Calculated properties

We ran r²SCAN+rVV10 on the (001) surface of K3BAs2 [C2/c] (ending in K over As) and found that its vertical relaxation of surface potassium (negative towards the centre of the slab) is -0.16 angstrom.